Calculated properties

Formula  Case  Functional  Remark  Shortest Al–O bond length [Å]  d$_{max}$(Al–O) [Å]  r(Al_surf–O_ads) [Å]
amorphous Al2O3 with 7.2 OH per nm²  surface Al atom (bonded to 5 O, and to O of the adsorbate; 2.0 Å below the adsorbate-free surface's top heavy atom) beside intact adsorbed HCHO, coverage 0.90 per nm²  r2SCAN+rVV10  one small patch, and a learned potential made the glass; the surface is metastable, as it has a lower form; at best metastable, as a reacted form is lower  1.83  2.05  2.02